Calculated properties

Compound & Space group & Functional & Remark & Result & experiment \\
\hline
BaO$_{3}$Th & I4/mcm & HSE06 hybrid DFT & - & computed least direct gap 5.06 eV; density 7.59 g/cm³; energy above competing phases 36 meV/atom & BaO3Th (phase not stated): density 7.66 g/cm³ \\
Ba$_{3}$MnO$_{9}$Tc$_{2}$ & R-3m & r2SCAN+U & - & computed least direct gap 1.41 eV & - \\
BClHo$_{4}$O$_{7}$ & P2$_{1}$/c & r2SCAN+rVV10 & 4f levels left out & computed least direct gap 5.40 eV & - \\
Rb3YO3 & C2/m & r2SCAN+rVV10 & - & computed least direct gap 2.52 eV & - \\
HfO$_{6}$Sr$_{2}$Th & P2$_{1}$/c & HSE06 hybrid DFT & - & computed least direct gap 6.14 eV & - \\
NaCrF4 & P21/c & HSE06 hybrid DFT & - & computed least direct gap 5.08 eV & - \\
MnSiP2 & I-42d & HSE06 hybrid DFT & - & computed least direct gap 2.28 eV & - \\
C$_{2}$N$_{2}$S$_{2}$Zn & I-4 & HSE06 hybrid DFT & - & computed least direct gap 5.47 eV & - \\
CdHg$_{2}$Te$_{4}$Zn & I-42m & HSE06 hybrid DFT & - & computed least direct gap 0.84 eV & - \\
InKTe$_{2}$ & I4/mcm & HSEsol & - & computed least direct gap 2.02 eV; computed band gap with spin-orbit coupling 1.58 eV; density 5.07 g/cm³; energy above competing phases -82 meV/atom & - \\
LaS$_{6}$TlZr & Pmmm & HSE06 hybrid DFT & - & computed least direct gap 1.29 eV & - \\
BHO & Pca2$_{1}$ & HSE06 hybrid DFT & - & computed least direct gap 8.65 eV & - \\